First-principles data

the gas-phase abstraction Sc(N(CH3)2)3 + CH3 → Sc(CH3NCH2)(N(CH3)2)2 + CH4
functional: transition-state theory with Eckart tunneling on r2SCAN-D4//ωB97X-D3(BJ)
remark: not checked against measurements
log10 of the rate constant in cm³ molecule⁻¹ s⁻¹ (100 °C, high-pressure limit): -10.6
log10 of the rate constant in cm³ molecule⁻¹ s⁻¹ (200 °C, high-pressure limit): -11.1
log10 of the rate constant in cm³ molecule⁻¹ s⁻¹ (300 °C, high-pressure limit): -11.4
log10 of the rate constant in cm³ molecule⁻¹ s⁻¹ (400 °C, high-pressure limit): -11.6

gas-phase ligand exchange TaCp(CO)4 + AlH3 → TaH(CO)4 + AlH2Cp
functional: transition-state theory with Eckart tunneling on r2SCAN-D4//ωB97X-D3(BJ)
remark: not checked against measurements; in ωB97M-V at 300 °C it's limited by the products' separation, so only an upper bound
log10 of the rate constant in cm³ molecule⁻¹ s⁻¹ (100 °C, high-pressure limit): -37.9
log10 of the rate constant in cm³ molecule⁻¹ s⁻¹ (200 °C, high-pressure limit): -31.4
log10 of the rate constant in cm³ molecule⁻¹ s⁻¹ (300 °C, high-pressure limit): -27.0
log10 of the rate constant in cm³ molecule⁻¹ s⁻¹ (400 °C, high-pressure limit): -24.0

gas-phase abstraction Rh(EtCp)(cod) + OH → Rh(cyclo[C(CHCH3)CHCHCHCH])(cod) + H2O, cod: 1,5-cyclooctadiene
functional: transition-state theory with Eckart tunneling on PBE0-D3(BJ)//ωB97X-D3(BJ)
remark: not checked against measurements; overstated, as the saddle lies below the reactants
log10 of the rate constant in cm³ molecule⁻¹ s⁻¹ (100 °C, high-pressure limit): -9.4
log10 of the rate constant in cm³ molecule⁻¹ s⁻¹ (200 °C, high-pressure limit): -9.8
log10 of the rate constant in cm³ molecule⁻¹ s⁻¹ (300 °C, high-pressure limit): -10.2
log10 of the rate constant in cm³ molecule⁻¹ s⁻¹ (400 °C, high-pressure limit): -10.5

the gas-phase ligand exchange Mo(CH3)3Cl2 + Al(CH3)3 → Mo(CH3)4Cl + Al(CH3)2Cl
functional: transition-state theory with Eckart tunneling on ωB97M-V//ωB97X-D3(BJ)
remark: not checked against measurements; a lower saddle may exist; overstated, as the saddle lies below the reactants
log10 of the rate constant in cm³ molecule⁻¹ s⁻¹ (100 °C, high-pressure limit): -14.5
log10 of the rate constant in cm³ molecule⁻¹ s⁻¹ (200 °C, high-pressure limit): -14.6
log10 of the rate constant in cm³ molecule⁻¹ s⁻¹ (300 °C, high-pressure limit): -14.6
log10 of the rate constant in cm³ molecule⁻¹ s⁻¹ (400 °C, high-pressure limit): -14.6

oxidative addition CoCl$_{2}$(g) + CH$_{4}$(g) → CoH(CH$_{3}$)Cl$_{2}$(g)
functional: transition-state theory with Eckart tunneling on ωB97M-V//ωB97X-D3(BJ)
remark: this method missed its lab check on rates; needs a change of spin, so may be far slower; may be far slower at low pressure
log10 of the rate constant in cm³ molecule⁻¹ s⁻¹ (100 °C, doublet path, high-pressure limit): -46.6
log10 of the rate constant in cm³ molecule⁻¹ s⁻¹ (200 °C, doublet path, high-pressure limit): -39.2
log10 of the rate constant in cm³ molecule⁻¹ s⁻¹ (300 °C, doublet path, high-pressure limit): -34.4
log10 of the rate constant in cm³ molecule⁻¹ s⁻¹ (400 °C, doublet path, high-pressure limit): -31.0

gas-phase ligand exchange Al(CH3)2Cl + Si(CH3)3(N(CH3)2) → Al(N(CH3)2)(CH3)Cl + Si(CH3)4
functional: transition-state theory with Eckart tunneling on r2SCAN-D4//ωB97X-D3(BJ)
remark: not checked against measurements
log10 of the rate constant in cm³ molecule⁻¹ s⁻¹ (100 °C, high-pressure limit): -26.0
log10 of the rate constant in cm³ molecule⁻¹ s⁻¹ (200 °C, high-pressure limit): -24.2
log10 of the rate constant in cm³ molecule⁻¹ s⁻¹ (300 °C, high-pressure limit): -23.1
log10 of the rate constant in cm³ molecule⁻¹ s⁻¹ (400 °C, high-pressure limit): -22.2

gas-phase formation of W(PH2)Br4 and HBr from WBr5 and PH3 by protonolysis
functional: transition-state theory with Eckart tunneling on r2SCAN-D4//ωB97X-D3(BJ)
remark: the same calculation in ωB97M-V missed its lab check on rates; strong spin-orbit coupling is left out
log10 of the rate constant in cm³ molecule⁻¹ s⁻¹ (100 °C, high-pressure limit): -23.0
log10 of the rate constant in cm³ molecule⁻¹ s⁻¹ (200 °C, high-pressure limit): -21.1
log10 of the rate constant in cm³ molecule⁻¹ s⁻¹ (300 °C, high-pressure limit): -19.9
log10 of the rate constant in cm³ molecule⁻¹ s⁻¹ (400 °C, high-pressure limit): -18.9

the gas-phase oxidative addition Mo(EtCp)2 + HCl → MoH(EtCp)2Cl
functional: transition-state theory with Eckart tunneling on r2SCAN-D4//ωB97X-D3(BJ)
remark: the same calculation in ωB97M-V missed its lab check on rates; needs a change of spin, so may be far slower; may be far slower at low pressure
log10 of the rate constant in cm³ molecule⁻¹ s⁻¹ (100 °C, triplet path, high-pressure limit): -10.7
log10 of the rate constant in cm³ molecule⁻¹ s⁻¹ (200 °C, triplet path, high-pressure limit): -11.2
log10 of the rate constant in cm³ molecule⁻¹ s⁻¹ (300 °C, triplet path, high-pressure limit): -11.6
log10 of the rate constant in cm³ molecule⁻¹ s⁻¹ (400 °C, triplet path, high-pressure limit): -11.8

oxidative addition RhH(CO)$_{3}$(g) + PH$_{3}$(g) → RhH$_{2}$(PH$_{2}$)(CO)$_{3}$(g)
functional: transition-state theory with Eckart tunneling on PW6B95-D3(BJ)//ωB97X-D3(BJ)
remark: the same calculation in ωB97M-V missed its lab check on rates; may be far slower at low pressure
log10 of the rate constant in cm³ molecule⁻¹ s⁻¹ (100 °C, high-pressure limit): -16.1
log10 of the rate constant in cm³ molecule⁻¹ s⁻¹ (200 °C, high-pressure limit): -15.6
log10 of the rate constant in cm³ molecule⁻¹ s⁻¹ (300 °C, high-pressure limit): -15.2
log10 of the rate constant in cm³ molecule⁻¹ s⁻¹ (400 °C, high-pressure limit): -14.9

the gas-phase ligand exchange ScBr3 + SiCl4 → ScBr2Cl + SiBrCl3
functional: transition-state theory with Eckart tunneling on ωB97M-V//ωB97X-D3(BJ)
remark: not checked against measurements
log10 of the rate constant in cm³ molecule⁻¹ s⁻¹ (100 °C, high-pressure limit): -21.2
log10 of the rate constant in cm³ molecule⁻¹ s⁻¹ (200 °C, high-pressure limit): -19.9
log10 of the rate constant in cm³ molecule⁻¹ s⁻¹ (300 °C, high-pressure limit): -19.0
log10 of the rate constant in cm³ molecule⁻¹ s⁻¹ (400 °C, high-pressure limit): -18.3

gas-phase protolysis NbCp(CO)4 + HCOOH → Nb(HCOO)(CO)4 + CpH
functional: transition-state theory with Eckart tunneling on r2SCAN-D4//ωB97X-D3(BJ)
remark: the same calculation in ωB97M-V missed its lab check on rates
log10 of the rate constant in cm³ molecule⁻¹ s⁻¹ (100 °C, high-pressure limit): -31.8
log10 of the rate constant in cm³ molecule⁻¹ s⁻¹ (200 °C, high-pressure limit): -28.4
log10 of the rate constant in cm³ molecule⁻¹ s⁻¹ (300 °C, high-pressure limit): -26.1
log10 of the rate constant in cm³ molecule⁻¹ s⁻¹ (400 °C, high-pressure limit): -24.4

the gas-phase abstraction SiCl(CH3)3 + CF3 → SiCl(CH2)(CH3)2 + CHF3
functional: transition-state theory with Eckart tunneling on PW6B95-D3(BJ)//ωB97X-D3(BJ)
log10 of the rate constant in cm³ molecule⁻¹ s⁻¹ (100 °C, high-pressure limit): -17.8
log10 of the rate constant in cm³ molecule⁻¹ s⁻¹ (200 °C, high-pressure limit): -17.1
log10 of the rate constant in cm³ molecule⁻¹ s⁻¹ (300 °C, high-pressure limit): -16.6
log10 of the rate constant in cm³ molecule⁻¹ s⁻¹ (400 °C, high-pressure limit): -16.2

gas-phase ligand exchange Ir(acac)(cod) + SiH(CH3)3 → IrH(cod) + Si(CH3)3(OC(CH3)(CHC(CH3)(O))), acac: acetylacetonate, cod: 1,5-cyclooctadiene
functional: transition-state theory with Eckart tunneling on PW6B95-D3(BJ)//ωB97X-D3(BJ)
remark: not checked against measurements; one step's saddle wasn't found in DFT
log10 of the rate constant in cm³ molecule⁻¹ s⁻¹ (100 °C, high-pressure limit): -30.0
log10 of the rate constant in cm³ molecule⁻¹ s⁻¹ (200 °C, high-pressure limit): -27.1
log10 of the rate constant in cm³ molecule⁻¹ s⁻¹ (300 °C, high-pressure limit): -25.1
log10 of the rate constant in cm³ molecule⁻¹ s⁻¹ (400 °C, high-pressure limit): -23.7

oxidative addition Mo(CH$_{2}$CHCHCH$_{2}$)$_{2}$(g) + NH$_{3}$(g) → MoH(CH$_{2}$CHCHCH$_{2}$)$_{2}$(NH$_{2}$)(g)
functional: transition-state theory with Eckart tunneling on ωB97M-V//ωB97X-D3(BJ)
remark: this method missed its lab check on rates; needs a change of spin, so may be far slower; another path, which needs no crossing of spins, may set the rate; may be far slower at low pressure
log10 of the rate constant in cm³ molecule⁻¹ s⁻¹ (100 °C, singlet path, high-pressure limit): -18.0
log10 of the rate constant in cm³ molecule⁻¹ s⁻¹ (200 °C, singlet path, high-pressure limit): -17.4
log10 of the rate constant in cm³ molecule⁻¹ s⁻¹ (300 °C, singlet path, high-pressure limit): -17.0
log10 of the rate constant in cm³ molecule⁻¹ s⁻¹ (400 °C, singlet path, high-pressure limit): -16.6

the gas-phase protolysis Rh(CH2CHCH2)3 + CH3CH2OH → Rh(CH2CHCH2)2(CH3CH2O) + CH3CHCH2
functional: transition-state theory with Eckart tunneling on PBE0-D3(BJ)//ωB97X-D3(BJ)
remark: the same calculation in ωB97M-V missed its lab check on rates
log10 of the rate constant in cm³ molecule⁻¹ s⁻¹ (100 °C, high-pressure limit): -22.1
log10 of the rate constant in cm³ molecule⁻¹ s⁻¹ (200 °C, high-pressure limit): -20.8
log10 of the rate constant in cm³ molecule⁻¹ s⁻¹ (300 °C, high-pressure limit): -19.8
log10 of the rate constant in cm³ molecule⁻¹ s⁻¹ (400 °C, high-pressure limit): -19.2

protolytic elimination of CH$_{4}$ from Ta(CH$_{3}$)$_{3}$Cl$_{2}$ + N$_{2}$H$_{4}$ to form Ta(NH$_{2}$NH)(CH$_{3}$)$_{2}$Cl$_{2}$ in the gas phase
functional: transition-state theory with Eckart tunneling on ωB97M-V//ωB97X-D3(BJ)
remark: this method missed its lab check on rates
log10 of the rate constant in cm³ molecule⁻¹ s⁻¹ (100 °C, high-pressure limit): -18.9
log10 of the rate constant in cm³ molecule⁻¹ s⁻¹ (200 °C, high-pressure limit): -18.3
log10 of the rate constant in cm³ molecule⁻¹ s⁻¹ (300 °C, high-pressure limit): -17.8
log10 of the rate constant in cm³ molecule⁻¹ s⁻¹ (400 °C, high-pressure limit): -17.4

gas-phase abstraction Sc(N(CH$_{3}$)$_{2}$)3 + OH → Sc(CH$_{3}$NCH$_{2}$)(N(CH$_{3}$)$_{2}$)2 + H$_{2}$O
functional: transition-state theory with Eckart tunneling on r2SCAN-D4//ωB97X-D3(BJ)
remark: not checked against measurements; in ωB97M-V at 300 °C it's limited by collisions, so only an upper bound; overstated, as the saddle lies below the reactants; the pair may be trapped as a complex
log10 of the rate constant in cm³ molecule⁻¹ s⁻¹ (100 °C, high-pressure limit): -9.3
log10 of the rate constant in cm³ molecule⁻¹ s⁻¹ (200 °C, high-pressure limit): -9.2
log10 of the rate constant in cm³ molecule⁻¹ s⁻¹ (300 °C, high-pressure limit): -9.2
log10 of the rate constant in cm³ molecule⁻¹ s⁻¹ (400 °C, high-pressure limit): -9.1

protolytic elimination of CH$_{4}$ from In(CH$_{3}$)$_{2}$F + HF to form In(CH$_{3}$)F$_{2}$ in the gas phase
functional: transition-state theory with Eckart tunneling on r2SCAN-D4//ωB97X-D3(BJ)
remark: the same calculation in ωB97M-V missed its lab check on rates
log10 of the rate constant in cm³ molecule⁻¹ s⁻¹ (100 °C, high-pressure limit): -14.6
log10 of the rate constant in cm³ molecule⁻¹ s⁻¹ (200 °C, high-pressure limit): -14.2
log10 of the rate constant in cm³ molecule⁻¹ s⁻¹ (300 °C, high-pressure limit): -13.9
log10 of the rate constant in cm³ molecule⁻¹ s⁻¹ (400 °C, high-pressure limit): -13.7

the gas-phase protolysis Ta(NH2)3I2 + NH3 → Ta(NH2)4I + HI
functional: transition-state theory with Eckart tunneling on PW6B95-D3(BJ)//ωB97X-D3(BJ)
remark: the same calculation in ωB97M-V missed its lab check on rates
log10 of the rate constant in cm³ molecule⁻¹ s⁻¹ (100 °C, high-pressure limit): -18.8
log10 of the rate constant in cm³ molecule⁻¹ s⁻¹ (200 °C, high-pressure limit): -17.7
log10 of the rate constant in cm³ molecule⁻¹ s⁻¹ (300 °C, high-pressure limit): -16.9
log10 of the rate constant in cm³ molecule⁻¹ s⁻¹ (400 °C, high-pressure limit): -16.3

gas-phase insertion pathway from VCl$_{4}$ + SiF$_{2}$ to V(SiClF$_{2}$)Cl$_{3}$
functional: transition-state theory with Eckart tunneling on r2SCAN-D4//ωB97X-D3(BJ)
remark: the same calculation in ωB97M-V missed its lab check on rates; overstated, as the saddle lies below the reactants; may be far slower at low pressure
log10 of the rate constant in cm³ molecule⁻¹ s⁻¹ (100 °C, high-pressure limit): -13.0
log10 of the rate constant in cm³ molecule⁻¹ s⁻¹ (200 °C, high-pressure limit): -13.2
log10 of the rate constant in cm³ molecule⁻¹ s⁻¹ (300 °C, high-pressure limit): -13.3
log10 of the rate constant in cm³ molecule⁻¹ s⁻¹ (400 °C, high-pressure limit): -13.3

the gas-phase protolysis Al(CH3CH(CH3)O)(CH3)2 + N2H4 → Al(CH3CH(CH3)O)(NH2NH)(CH3) + CH4
functional: transition-state theory with Eckart tunneling on PBE0-D3(BJ)//ωB97X-D3(BJ)
remark: the same calculation in ωB97M-V missed its lab check on rates
log10 of the rate constant in cm³ molecule⁻¹ s⁻¹ (100 °C, high-pressure limit): -16.9
log10 of the rate constant in cm³ molecule⁻¹ s⁻¹ (200 °C, high-pressure limit): -16.6
log10 of the rate constant in cm³ molecule⁻¹ s⁻¹ (300 °C, high-pressure limit): -16.4
log10 of the rate constant in cm³ molecule⁻¹ s⁻¹ (400 °C, high-pressure limit): -16.1

oxidative addition Rh(CH$_{2}$CHCH$_{2}$)(CO)$_{2}$(g) + N$_{2}$H$_{4}$(g) → Rh(CH$_{2}$CHCH$_{2}$)(NH$_{2}$)$_{2}$(CO)$_{2}$(g)
functional: transition-state theory with Eckart tunneling on PW6B95-D3(BJ)//ωB97X-D3(BJ)
remark: the same calculation in ωB97M-V missed its lab check on rates; spin-contaminated; may be far slower at low pressure
log10 of the rate constant in cm³ molecule⁻¹ s⁻¹ (100 °C, high-pressure limit): -42.2
log10 of the rate constant in cm³ molecule⁻¹ s⁻¹ (200 °C, high-pressure limit): -36.3
log10 of the rate constant in cm³ molecule⁻¹ s⁻¹ (300 °C, high-pressure limit): -32.4
log10 of the rate constant in cm³ molecule⁻¹ s⁻¹ (400 °C, high-pressure limit): -29.6

exchange reaction SiHCl$_{3}$(g) + BBr$_{3}$(g) → SiHBrCl$_{2}$(g) + BBr$_{2}$Cl(g)
functional: transition-state theory with Eckart tunneling on PW6B95-D3(BJ)//ωB97X-D3(BJ)
remark: not checked against measurements
log10 of the rate constant in cm³ molecule⁻¹ s⁻¹ (100 °C, high-pressure limit): -31.5
log10 of the rate constant in cm³ molecule⁻¹ s⁻¹ (200 °C, high-pressure limit): -28.0
log10 of the rate constant in cm³ molecule⁻¹ s⁻¹ (300 °C, high-pressure limit): -25.7
log10 of the rate constant in cm³ molecule⁻¹ s⁻¹ (400 °C, high-pressure limit): -24.1

protolytic elimination of HF from GaF$_{3}$ + CH$_{3}$SH to form Ga(CH$_{3}$S)F$_{2}$ in the gas phase
functional: transition-state theory with Eckart tunneling on ωB97M-V//ωB97X-D3(BJ)
remark: this method missed its lab check on rates; overstated, as the saddle lies below the reactants
log10 of the rate constant in cm³ molecule⁻¹ s⁻¹ (100 °C, high-pressure limit): -9.5
log10 of the rate constant in cm³ molecule⁻¹ s⁻¹ (200 °C, high-pressure limit): -9.8
log10 of the rate constant in cm³ molecule⁻¹ s⁻¹ (300 °C, high-pressure limit): -10.3
log10 of the rate constant in cm³ molecule⁻¹ s⁻¹ (400 °C, high-pressure limit): -10.8

the gas-phase insertion GeCl4 + SiHCl → GeCl3SiHCl2
functional: transition-state theory with Eckart tunneling on PBE0-D3(BJ)//ωB97X-D3(BJ)
remark: the same calculation in ωB97M-V missed its lab check on rates; may be far slower at low pressure
log10 of the rate constant in cm³ molecule⁻¹ s⁻¹ (100 °C, high-pressure limit): -12.5
log10 of the rate constant in cm³ molecule⁻¹ s⁻¹ (200 °C, high-pressure limit): -12.8
log10 of the rate constant in cm³ molecule⁻¹ s⁻¹ (300 °C, high-pressure limit): -13.0
log10 of the rate constant in cm³ molecule⁻¹ s⁻¹ (400 °C, high-pressure limit): -13.1

gas-phase ligand exchange Co(acac)2 + AlH(CH3)2 → CoH(acac) + Al(acac)(CH3)2, acac: acetylacetonate
functional: transition-state theory with Eckart tunneling on ωB97M-V//ωB97X-D3(BJ)
remark: not checked against measurements; in ωB97M-V at 300 °C it's limited by collisions, so only an upper bound; overstated, as the saddle lies below the reactants
log10 of the rate constant in cm³ molecule⁻¹ s⁻¹ (100 °C, high-pressure limit): -9.5
log10 of the rate constant in cm³ molecule⁻¹ s⁻¹ (200 °C, high-pressure limit): -9.4
log10 of the rate constant in cm³ molecule⁻¹ s⁻¹ (300 °C, high-pressure limit): -9.4
log10 of the rate constant in cm³ molecule⁻¹ s⁻¹ (400 °C, high-pressure limit): -9.5

gas-phase formation of Ru(HCOO)Cl3 and HCl from RuCl4 and HCOOH by protonolysis
functional: transition-state theory with Eckart tunneling on PW6B95-D3(BJ)//ωB97X-D3(BJ)
remark: the same calculation in ωB97M-V missed its lab check on rates; a ground state's spin is unsure; needs a change of spin, so may be far slower; another path, which needs no crossing of spins, may set the rate
log10 of the rate constant in cm³ molecule⁻¹ s⁻¹ (100 °C, triplet path, high-pressure limit): -18.0
log10 of the rate constant in cm³ molecule⁻¹ s⁻¹ (200 °C, triplet path, high-pressure limit): -17.1
log10 of the rate constant in cm³ molecule⁻¹ s⁻¹ (300 °C, triplet path, high-pressure limit): -16.4
log10 of the rate constant in cm³ molecule⁻¹ s⁻¹ (400 °C, triplet path, high-pressure limit): -15.9

the gas-phase protolysis Ta(CH3)3(OH)Cl + H2O → Ta(CH3)3(OH)2 + HCl
functional: transition-state theory with Eckart tunneling on PBE0-D3(BJ)//ωB97X-D3(BJ)
remark: the same calculation in ωB97M-V missed its lab check on rates
log10 of the rate constant in cm³ molecule⁻¹ s⁻¹ (100 °C, high-pressure limit): -17.9
log10 of the rate constant in cm³ molecule⁻¹ s⁻¹ (200 °C, high-pressure limit): -16.9
log10 of the rate constant in cm³ molecule⁻¹ s⁻¹ (300 °C, high-pressure limit): -16.2
log10 of the rate constant in cm³ molecule⁻¹ s⁻¹ (400 °C, high-pressure limit): -15.7

gas-phase insertion pathway from NiCl$_{2}$ + SiF$_{2}$ to Ni(SiClF$_{2}$)Cl
functional: transition-state theory with Eckart tunneling on PBE0-D3(BJ)//ωB97X-D3(BJ)
remark: the same calculation in ωB97M-V missed its lab check on rates; in ωB97M-V at 300 °C it's limited by collisions, so only an upper bound; needs a change of spin, so may be far slower; overstated, as the saddle lies below the reactants; may be far slower at low pressure
log10 of the rate constant in cm³ molecule⁻¹ s⁻¹ (100 °C, triplet path, high-pressure limit): -9.5
log10 of the rate constant in cm³ molecule⁻¹ s⁻¹ (200 °C, triplet path, high-pressure limit): -9.4
log10 of the rate constant in cm³ molecule⁻¹ s⁻¹ (300 °C, triplet path, high-pressure limit): -9.4
log10 of the rate constant in cm³ molecule⁻¹ s⁻¹ (400 °C, triplet path, high-pressure limit): -9.3

exchange reaction TiF$_{4}$(g) + SnCl$_{4}$(g) → TiClF$_{3}$(g) + SnCl$_{3}$F(g)
functional: transition-state theory with Eckart tunneling on CCSD(T)//ωB97X-D3(BJ)
remark: not checked against measurements; its basis overbinds saddles with such heavy atoms, so the barrier is probably too low
log10 of the rate constant in cm³ molecule⁻¹ s⁻¹ (100 °C, high-pressure limit): -17.7
log10 of the rate constant in cm³ molecule⁻¹ s⁻¹ (200 °C, high-pressure limit): -16.9
log10 of the rate constant in cm³ molecule⁻¹ s⁻¹ (300 °C, high-pressure limit): -16.4
log10 of the rate constant in cm³ molecule⁻¹ s⁻¹ (400 °C, high-pressure limit): -16.0

gas-phase abstraction Rh(EtCp)(chd) + F → Rh(cyclo[C(CHCH3)CHCHCHCH])(chd) + HF, chd: 1,3-cyclohexadiene
functional: transition-state theory with Eckart tunneling on PW6B95-D3(BJ)//ωB97X-D3(BJ)
remark: not checked against measurements; in ωB97M-V at 300 °C it's limited by collisions, so only an upper bound; overstated, as the saddle lies below the reactants
log10 of the rate constant in cm³ molecule⁻¹ s⁻¹ (100 °C, high-pressure limit): -9.3
log10 of the rate constant in cm³ molecule⁻¹ s⁻¹ (200 °C, high-pressure limit): -9.2
log10 of the rate constant in cm³ molecule⁻¹ s⁻¹ (300 °C, high-pressure limit): -9.2
log10 of the rate constant in cm³ molecule⁻¹ s⁻¹ (400 °C, high-pressure limit): -9.2

the gas-phase abstraction SiCl(CH3)3 + OH → SiCl(CH2)(CH3)2 + H2O
functional: transition-state theory with Eckart tunneling on r2SCAN-D4//ωB97X-D3(BJ)
log10 of the rate constant in cm³ molecule⁻¹ s⁻¹ (100 °C, high-pressure limit): -9.6
log10 of the rate constant in cm³ molecule⁻¹ s⁻¹ (200 °C, high-pressure limit): -10.1
log10 of the rate constant in cm³ molecule⁻¹ s⁻¹ (300 °C, high-pressure limit): -10.4
log10 of the rate constant in cm³ molecule⁻¹ s⁻¹ (400 °C, high-pressure limit): -10.7